## vacancy-compensated ZrO₂:Al (space group Pca21, 12.5 at.% Al on a cation basis, 3.12% of O sites empty, dopants filling neighboring cation planes ⊥ c in turn), stress-free, Zr28Al4O62 cell, uniform polarization reversal with oxygen crossing the cation planes, through Pbcm
DFT (r2SCAN) results
remark: not checked against measurements; the polar phase is strongly distorted
energy barrier to polarisation reversal, ΔEb: 104.3 meV per formula unit
end-point energy difference of the switching path (final minus initial) at fixed dopant arrangement: -0.1 meV per formula unit
half the switched polarization along c: 76.2 μC/cm²

## polar orthorhombic (Pca21) HfO2 with Y on 6.25% of the cation sites and H on 3.12% of the anion sites, stress-free, one quasi-random Hf30Y2O62H2 cell, lowest unconstrained path found for polarization reversal in 32 formula units
DFT (r2SCAN) results
remark: not checked against measurements
energy barrier to polarisation reversal, ΔEb: 51.0 meV per formula unit

## Pca2_1 ZrO₂:Ca with 3.12% Ca on the cation sublattice and 1.56% compensating plus 3.12% uncompensated V_O on the O sublattice, stress-free, one quasi-random Zr31CaO61 cell, uniform polarization reversal with the polar and spacer layers swapping roles
DFT (LDA) results
remark: not checked against measurements; an electronic state is unsure
energy barrier to polarisation reversal, ΔEb: 34.3 meV per formula unit
end-point energy difference of the switching path (final minus initial) at fixed dopant arrangement: 25.1 meV per formula unit
half the switched polarization along c: 53.2 μC/cm²

## wurtzite AlN with Be on 16.7% of the cation sites and Sn on 16.7% of the cation sites, stress-free, one quasi-random Al32Be8Sn8N48 cell, lowest unconstrained path found for polarization reversal in 48 formula units
HSE06 on r2SCAN+rVV10 geometries results
remark: not checked against measurements
energy barrier to polarisation reversal, ΔEb: 71.6 meV per formula unit

## HfO₂ (polar orthorhombic, No. 29) doped with Ca and Ta on 3.12% and 6.25% of the cation sites respectively, stress-free, one quasi-random Hf29Ta2CaO64 cell, uniform polarization reversal through the tetragonal structure
DFT (r2SCAN) results
remark: not checked against measurements
energy barrier to polarisation reversal, ΔEb: 73.6 meV per formula unit
end-point energy difference of the switching path (final minus initial) at fixed dopant arrangement: -4.1 meV per formula unit
half the switched polarization along c: 52.0 μC/cm²

## wurtzite Zn0.67Mg0.33O with Si on 4.17% of the cation sites and compensating vacancies on 4.17% of the cation sites, stress-free, one quasi-random Zn28Mg16Si2O48 cell, lowest unconstrained path found for polarization reversal in 48 formula units
DFT (r2SCAN) results
remark: not checked against measurements
energy barrier to polarisation reversal, ΔEb: 19.4 meV per formula unit

## wurtzite AlN with Y on 8.33% of the cation sites, (0001) film at -1% biaxial strain, one quasi-random Al44Y4N48 cell, uniform polarization reversal through the layered hexagonal structure
HSE06 on r2SCAN+rVV10 geometries results
remark: not checked against measurements
energy barrier to polarisation reversal, ΔEb: 476.9 meV per formula unit

## (Mg, Si)-codoped w-AlN with Mg on 8.33% and Si on 8.33% of cation sites, (0001) film at +1% biaxial strain, one quasi-random Al40Mg4Si4N48 cell, uniform polarization reversal through the layered hexagonal structure
DFT-PBEsol results
remark: not checked against measurements
energy barrier to polarisation reversal, ΔEb: 310.1 meV per formula unit
end-point energy difference of the switching path (final minus initial) at fixed dopant arrangement: 2.0 meV per formula unit
half the switched polarization along c: 129.1 μC/cm²

## (Mg, Si)-codoped w-Al₀.₆₇Sc₀.₃₃N with Mg on 2.08% and Si on 2.08% of cation sites, stress-free, one quasi-random Al30Sc16SiMgN48 cell, uniform polarization reversal through the layered hexagonal structure
DFT-PBEsol results
remark: not checked against measurements
energy barrier to polarisation reversal, ΔEb: 55.5 meV per formula unit
end-point energy difference of the switching path (final minus initial) at fixed dopant arrangement: 5.9 meV per formula unit
half the switched polarization along c: 109.1 μC/cm²

## polar orthorhombic (Pca21) Hf₀.₇₅Zr₀.₂₅O₂ with Ca on 3.12% of the cation sites and compensating vacancies on 1.56% of the O sites, stress-free, one quasi-random Hf23Zr8CaO63 cell, lowest unconstrained path found for polarization reversal in 32 formula units
r2SCAN+rVV10 results
remark: not checked against measurements
energy barrier to polarisation reversal, ΔEb: 52.2 meV per formula unit

## ZrO₂ (polar orthorhombic, No. 29) doped with Ba and Mo on 3.12% and 3.12% of the cation sites respectively, stress-free, one quasi-random Zr30BaMoO64 cell, uniform polarization reversal with the polar and spacer layers swapping roles
r2SCAN+rVV10 results
remark: not checked against measurements
energy barrier to polarisation reversal, ΔEb: 27.0 meV per formula unit
end-point energy difference of the switching path (final minus initial) at fixed dopant arrangement: 1.0 meV per formula unit
half the switched polarization along c: 51.6 μC/cm²

## polar o-phase of ZrO₂ (Pca2₁), (101) film at 0% biaxial strain, uniform polarization reversal with oxygen crossing the cation planes, through Pbcm
r2SCAN+rVV10 results
remark: not checked against measurements
energy barrier to polarisation reversal, ΔEb: 135.2 meV per formula unit
half the switched polarization along c: 66.4 μC/cm²
out-of-plane component of the spontaneous polarization (Ps): 47.8 μC/cm²

## wurtzite Al₀.₇₅Sc₀.₂₅N with charge-compensating vacancies on 2.08% of cation sites and 2.08% of N sites, stress-free, one quasi-random Al35Sc12N47 cell, lowest unconstrained path found for polarization reversal in 48 formula units
DFT (r2SCAN) results
remark: not checked against measurements
energy barrier to polarisation reversal, ΔEb: 54.1 meV per formula unit

## HfO₂ (polar orthorhombic, No. 29) doped with Y and V on 3.12% and 3.12% of the cation sites respectively, stress-free, one quasi-random Hf30YVO64 cell, uniform polarization reversal with oxygen crossing the cation planes, through Pbcm
DFT-PBEsol results
remark: not checked against measurements
energy barrier to polarisation reversal, ΔEb: 155.2 meV per formula unit
end-point energy difference of the switching path (final minus initial) at fixed dopant arrangement: -0.8 meV per formula unit
half the switched polarization along c: 71.2 μC/cm²

## polar orthorhombic (Pca21) HfO₂ with Sc on 12.5% of the cation sites and compensating vacancies on 3.12% of the O sites, (001) film at 0% biaxial strain, one quasi-random Hf28Sc4O62 cell, lowest unconstrained path found for polarization reversal in 32 formula units
HSE06 on r2SCAN+rVV10 geometries results
remark: not checked against measurements; the path passes a structure below both polar states
energy barrier to polarisation reversal, ΔEb: 18.8 meV per formula unit

## wurtzite GaN with Mg on 16.7% of the cation sites and Ge on 16.7% of the cation sites, stress-free, one quasi-random Ga32Mg8Ge8N48 cell, uniform polarization reversal through the layered hexagonal structure
HSE06 on r2SCAN+rVV10 geometries results
remark: not checked against measurements
energy barrier to polarisation reversal, ΔEb: 414.5 meV per formula unit

## Hf₀.₅Zr₀.₅O₂ (polar orthorhombic, No. 29) doped with Sr and W on 3.12% and 3.12% of the cation sites respectively, stress-free, one quasi-random Hf15Zr15SrWO64 cell, uniform polarization reversal through the tetragonal structure
DFT (r2SCAN) results
remark: not checked against measurements; probably an upper bound
energy barrier to polarisation reversal, ΔEb: 43.5 meV per formula unit

## (Mg, Sn)-codoped w-GaN with Mg on 8.33% and Sn on 8.33% of cation sites, stress-free, one quasi-random Ga40Mg4Sn4N48 cell, lowest unconstrained path found for polarization reversal in 48 formula units
r2SCAN+rVV10 results
remark: not checked against measurements
energy barrier to polarisation reversal, ΔEb: 111.0 meV per formula unit

## wurtzite Zn0.67Mg0.33O with Ca on 8.33% of the cation sites, stress-free, one quasi-random Zn28Mg16Ca4O48 cell, uniform polarization reversal through the layered hexagonal structure
r2SCAN+rVV10 results
remark: not checked against measurements
energy barrier to polarisation reversal, ΔEb: 40.5 meV per formula unit
end-point energy difference of the switching path (final minus initial) at fixed dopant arrangement: 0.2 meV per formula unit
half the switched polarization along c: 77.3 μC/cm²

## Y/H co-substituted polar orthorhombic HfO₂, Y at 3.12% of the cation sublattice and H at 1.56% of the anion sublattice, stress-free, one quasi-random Hf31YO63H cell, uniform polarization reversal through the tetragonal structure
DFT (LDA) results
remark: not checked against measurements
energy barrier to polarisation reversal, ΔEb: 72.4 meV per formula unit
end-point energy difference of the switching path (final minus initial) at fixed dopant arrangement: 7.0 meV per formula unit
half the switched polarization along c: 54.7 μC/cm²

## zirconium-doped wurtzite Al₀.₇₅Sc₀.₂₅N (6.25% of the cation sites) with 2.08% compensating cation vacancies, (0001) film at +2% biaxial strain, one quasi-random Al32Sc12Zr3N48 cell, lowest unconstrained path found for polarization reversal in 48 formula units
DFT (LDA) results
remark: not checked against measurements
energy barrier to polarisation reversal, ΔEb: 32.7 meV per formula unit

## polar orthorhombic (Pca21) Hf₀.₅Zr₀.₅O₂ with S on 1.56% of the anion sites, stress-free, one quasi-random Hf16Zr16O63S cell, lowest unconstrained path found for polarization reversal in 32 formula units
DFT (r2SCAN) results
remark: not checked against measurements
energy barrier to polarisation reversal, ΔEb: 46.0 meV per formula unit

## polar orthorhombic (Pca21) Hf₀.₅Zr₀.₅O₂ with Sr on 3.12% of the cation sites and compensating vacancies on 1.56% of the O sites, (001) film at +3% biaxial strain, one quasi-random Zr16Hf15SrO63 cell, uniform polarization reversal with oxygen crossing the cation planes, through Pbcm
HSE06 on r2SCAN+rVV10 geometries results
remark: not checked against measurements
energy barrier to polarisation reversal, ΔEb: 196.6 meV per formula unit

## HfO₂ (polar orthorhombic, No. 29) doped with Ca and Mo on 3.12% and 3.12% of the cation sites respectively, stress-free, one quasi-random Hf30CaMoO64 cell, uniform polarization reversal with the polar and spacer layers swapping roles
DFT (r2SCAN) results
remark: not checked against measurements; another path to the same state is lower
energy barrier to polarisation reversal, ΔEb: 48.5 meV per formula unit